First-principles data

| Compound | Method | Remark | Result |
|---|---|---|---|
| P-4m2 Ga2AsP(100) [zincblende (110)] on F-43m AlP(110) | r2SCAN+rVV10 | not checked against measurements | valence band discontinuity ΔEv (positive if higher in Ga2AsP) 0.93 eV; conduction band discontinuity ΔEc (positive if higher in Ga2AsP) 0.44 eV |
| Fm-3m CeO2(110) on Cc Cu2SnS3(010) | r2SCAN+rVV10 with HSE06 band edges | - | valence band discontinuity ΔEv (positive if higher in CeO2) -2.25 eV; conduction band discontinuity ΔEc (positive if higher in CeO2) 0.62 eV |
| chalcopyrite AgInTe2(110)/chalcopyrite ZnSnSb2(110) heterojunction | r2SCAN+rVV10 with HSE06 band edges | not checked against measurements | valence band discontinuity ΔEv (positive if higher in AgInTe2) -0.52 eV; conduction band discontinuity ΔEc (positive if higher in AgInTe2) -0.09 eV |
| chalcopyrite CuInTe2(001)/zinc-blende AlSb(100) heterojunction, coincidence cell 2 | HSE06 hybrid DFT | not checked against measurements | valence band discontinuity ΔEv (positive if higher in CuInTe2) 0.39 eV; conduction band discontinuity ΔEc (positive if higher in CuInTe2) -0.33 eV |
| hexagonal BeO(10-10)/orthorhombic GdAlO3(110) heterojunction | r2SCAN+rVV10 with HSE06 band edges | 4f levels left out | valence band discontinuity ΔEv (positive if higher in BeO) 0.56 eV; conduction band discontinuity ΔEc (positive if higher in BeO) 3.32 eV |
| tetragonal ZnSnAs2(110)/tetragonal AlGaAs2(112) [zincblende (110)] heterojunction, coincidence cell 3 | r2SCAN+rVV10 with dielectric-dependent hybrid r2SCAN band edges | not checked against measurements | valence band discontinuity ΔEv (positive if higher in ZnSnAs2) 0.44 eV; conduction band discontinuity ΔEc (positive if higher in ZnSnAs2) -0.79 eV |
| tetragonal LaOF(001)/monoclinic Ba2ZnO3(001) heterojunction | r2SCAN+rVV10 with HSE06 band edges | - | valence band discontinuity ΔEv (positive if higher in LaOF) -0.55 eV; conduction band discontinuity ΔEc (positive if higher in LaOF) 1.37 eV |
| antiperovskite Sr3BiN(100)/orthorhombic BaCO3(101) heterojunction | r2SCAN+rVV10 with HSE06 band edges | - | valence band discontinuity ΔEv (positive if higher in Sr3BiN) 4.12 eV; conduction band discontinuity ΔEc (positive if higher in Sr3BiN) -1.42 eV |
| palmierite-type Ba3P2O8(0001)/hexagonal AlN(11-20) heterojunction | r2SCAN+rVV10 with HSE06 band edges | - | valence band discontinuity ΔEv (positive if higher in Ba3P2O8) -1.77 eV; conduction band discontinuity ΔEc (positive if higher in Ba3P2O8) -0.35 eV |
| cubic Y2O3(110)/tetragonal InGaSb2(112) [zincblende (110)] heterojunction | r2SCAN+rVV10 with HSE06 band edges | - | valence band discontinuity ΔEv (positive if higher in Y2O3) -2.55 eV; conduction band discontinuity ΔEc (positive if higher in Y2O3) 3.01 eV |
| tetragonal Ga2AsP(112) [zincblende (110)]/tetragonal ZnGeAs2(110) heterojunction, coincidence cell 2 | r2SCAN+rVV10 with dielectric-dependent hybrid r2SCAN band edges | not checked against measurements | valence band discontinuity ΔEv (positive if higher in Ga2AsP) -0.33 eV; conduction band discontinuity ΔEc (positive if higher in Ga2AsP) 0.54 eV |
| cubic PbTe(110)/tetragonal SmSF(001) heterojunction | r2SCAN+rVV10 with HSE06 band edges | 4f levels left out | valence band discontinuity ΔEv (positive if higher in PbTe) 2.09 eV |
| F-43m InSb(110) on Pnma Sb2Se3(100) | r2SCAN+rVV10 with HSE06 band edges | - | valence band discontinuity ΔEv (positive if higher in InSb) 0.74 eV; conduction band discontinuity ΔEc (positive if higher in InSb) -0.51 eV |
| tetragonal Cs2HgO2(110)/orthorhombic ScAlN2(100) [wurtzite (11-20)] heterojunction | r2SCAN+rVV10 with HSE06 band edges | - | valence band discontinuity ΔEv (positive if higher in Cs2HgO2) -1.26 eV; conduction band discontinuity ΔEc (positive if higher in Cs2HgO2) -2.06 eV |
| zinc-blende BeTe(110)/cubic SiGe(110) heterojunction | HSE06 hybrid DFT | not checked against measurements | valence band discontinuity ΔEv (positive if higher in BeTe) -0.68 eV; conduction band discontinuity ΔEc (positive if higher in BeTe) 0.68 eV |
| tetragonal TlSe(100)/orthorhombic Pb2OClF(001) heterojunction | r2SCAN+rVV10 with HSE06 band edges | - | valence band discontinuity ΔEv (positive if higher in TlSe) 1.53 eV; conduction band discontinuity ΔEc (positive if higher in TlSe) -1.28 eV |